| crystal | space group | method | average volume per atom [Å³/atom] |
|---|---|---|---|
| Ba9Zr8TeO27 | Cm, No. 8 | r²SCAN | 15 |